First-principles data

| formula | case | functional | remark | BE of occupied level 7 (levels counted from the highest, degeneracies grouped) [eV] | BE of occupied level 8 (levels counted from the highest, degeneracies grouped) [eV] | BE of occupied level 9 (levels counted from the highest, degeneracies grouped) [eV] | BE of occupied level 10 (levels counted from the highest, degeneracies grouped) [eV] | BE of occupied level 11 (levels counted from the highest, degeneracies grouped) [eV] | BE of occupied level 12 (levels counted from the highest, degeneracies grouped) [eV] |
|---|---|---|---|---|---|---|---|---|---|
| gaseous IrI4 | name: iridium tetraiodide | G0W0@ωB97X-D3(BJ)//ωB97X-D3(BJ) | not checked against measurements | 10.4 | 10.6 | 11.1 | 11.8 | 12.2 | 12.3 |